First-principles data

| compound | space group | system | method | result |
|---|---|---|---|---|
| AgInSn (11-20) surface | R3m | 8.4 Å film | r²SCAN | mean density of states in a window of roughly ±0.2 eV centred on E$_{F}$ 0.351 states/eV per atom |
| TiIn$_{2}$ (010) surface | Cmmm | 13.1 Å film | HSE06 | mean density of states in a window of roughly ±0.2 eV centred on E$_{F}$ 0.351 states/eV per atom |
| BaCa$_{2}$Zn$_{2}$Ga$_{2}$ (11-20) surface | R-3m | 6.8 Å film | r²SCAN | mean density of states in a window of roughly ±0.2 eV centred on E$_{F}$ 0.821 states/eV per atom |
| HfCo6Zn5 | - | (010) film, about 12 Å thick ({110} on the underlying cubic axes), with Hg for the outermost Zn | GGA-PBEsol | mean density of states in a window of roughly ±0.2 eV centred on E$_{F}$ 0.987 states/eV per atom; spin polarization near the Fermi level -52.36 %; largest local magnetic moment (spin contribution) 1.217 μ_B |